First-principles data

Q: What does CCSD(T)//ωB97X-D3(BJ) give for the gas-phase dissociation YMeCl2 → YCl2 + CH3 (remark: not checked against measurements)?
A: The bond cleavage energy at 0 K is 2.89 eV.

Task: estimate the CCSD(T)//ωB97X-D3(BJ) result for the gas-phase dissociation TaClBr3 → TaClBr2 + Br (remark: not checked against measurements; a ground state's spin is unsure).
Answer: bond cleavage energy at 0 K 3.75 eV

Task: estimate the PBE0-D3(BJ)//ωB97X-D3(BJ) result for Si2Cl6 → Si(SiCl3)Cl2 + Cl (gas phase) (remark: not checked against measurements).
Answer: bond cleavage energy at 0 K 4.49 eV

Task: estimate the CCSD(T)//ωB97X-D3(BJ) result for the gas-phase dissociation AsF4 → AsF3 + F (remark: not checked against measurements).
Answer: bond cleavage energy at 0 K 1.45 eV